Calculated properties

Within GGA-PBEsol, neutral V_Al (next to 1 Ag, 6 Al, 1 Co and 3 Cu) in trigonal CoAgCu2Al6 (P3m1) (30-atom supercell) is found to have a D(E) averaged from about 0.4 eV below to about 0.4 eV above EF of 0.266 states/eV per atom.
hexagonal WAl5 (P6322) was studied in GGA-PBEsol, where its D(E) averaged from about 0.4 eV below to about 0.4 eV above EF equals 0.185 states/eV per atom.
Within vdW-DF2, neutral H_i in orthorhombic Re2RuPtSi2 (Pmn21) (24-atom supercell) is found to have a D(E) averaged from about 0.4 eV below to about 0.4 eV above EF of 0.548 states/eV per atom.
Ag substituting for Pt in L12 TiPt3 (Pm-3m) (1 in 24) was studied in GGA-PBEsol (remark: doubtful), where its D(E) averaged from about 0.4 eV below to about 0.4 eV above EF equals 0.574 states/eV per atom.
Neutral O_i in AlB2-type YB2 (P6/mmm) (24-atom supercell) was studied in TPSS, where its D(E) averaged from about 0.4 eV below to about 0.4 eV above EF equals 0.284 states/eV per atom.
In_Si (site 4 of 4) in trigonal MoSi2C3 (P3m1) (6.25% In doping) was studied in MS2, where its D(E) averaged from about 0.4 eV below to about 0.4 eV above EF equals 0.305 states/eV per atom.
Neutral V_Cu in tetragonal TiNbCuAl5 (P4/mmm) (32-atom supercell) was studied in r²SCAN, where its D(E) averaged from about 0.4 eV below to about 0.4 eV above EF equals 0.634 states/eV per atom.
Within GGA-PBE, Al_Ge in trigonal CGeSi6 (P3m1) (sublattice concentration 1/4) is found to have a D(E) averaged from about 0.4 eV below to about 0.4 eV above EF of 0.133 states/eV per atom.
orthorhombic Sn (Cmce) was studied in LDA, where its D(E) averaged from about 0.4 eV below to about 0.4 eV above EF equals 0.568 states/eV per atom.
Ge substituting for Sb (next to 1 B and 3 Ga) in GaBSb2 (R3m) (25% Ge) was studied in GGA-PBE, where its D(E) averaged from about 0.4 eV below to about 0.4 eV above EF equals 0.182 states/eV per atom.
P_S (site 5 of 6) in trigonal HfNbSnS6 (P3m1) (sublattice concentration 1/24) was studied in LDA, where its D(E) averaged from about 0.4 eV below to about 0.4 eV above EF equals 0.234 states/eV per atom.
W substituting for Mo (site 2 of 2) in MoN (P63/mmc) (25% W) was studied in GGA-PBE, where its D(E) averaged from about 0.4 eV below to about 0.4 eV above EF equals 0.408 states/eV per atom.
Within GGA-PBEsol, neutral V_Ti in L12 TiZn3 (32-atom supercell) (remark: doubtful: the average over energy may be far from the value at the Fermi level itself, and can even change the other way) is found to have a D(E) averaged from about 0.4 eV below to about 0.4 eV above EF of 0.728 states/eV per atom.
hexagonal SrCuSb (P63/mmc) was studied in WC, where its D(E) averaged from about 0.4 eV below to about 0.4 eV above EF equals 0.248 states/eV per atom.
Within GGA-PBE, Hf2TiC3 (P2/m) is found to have a D(E) averaged from about 0.4 eV below to about 0.4 eV above EF of 0.152 states/eV per atom.
Within WC, N substituting for O in rutile WO2 (P42/mnm) (25% N) is found to have a D(E) averaged from about 0.4 eV below to about 0.4 eV above EF of 0.428 states/eV per atom.